Simulation summary

According to rVV10, P at the Se position in monoclinic Mo2SeTe3 (space group P2/m) (1 in 4) (remark: doubtful) has a substitution energy of 0.87 eV.
At the DFT-PBEsol level, Re at the Mn position in tetragonal MnMoV2 (space group P4/mmm) (1 in 8) shows a substitution energy of -0.32 eV.
According to HSE06+D3(BJ), As substituting for S (next to 3 Mo) in TiMo3S2Se6 (space group Cm) (1 in 4) has a substitution energy of 2.07 eV.
According to DFT-r2SCAN, Sb substituting for Hg (site 3 of 3) in BeHg3S4 (space group P1) (1 in 12) has a substitution energy of 1.36 eV.